Simulation summary

Task: estimate the r²SCAN+rVV10 result for a surface Al atom (bonded to 6 Al, and to C and Co of the adsorbate; 0.3 Å above the adsorbate-free surface's top heavy atom) beside the adsorbed product of the step Co(C5H5)(CO)* → Co(C5H5)* + CO* (earlier: CoCp(CO)2 dissociates at its bond to CO) on bare Al(111) (coverage 0.91 per nm²) (remark: the product may have lower forms).
Answer: smallest bond length d(Al–Al) 2.68 angstrom, largest bond length d(Al–Al) 2.98 angstrom, distance from surface Al to the bonded C atom of the adsorbate 2.16 angstrom and distance from surface Al to the bonded Co atom of the adsorbate 2.61 angstrom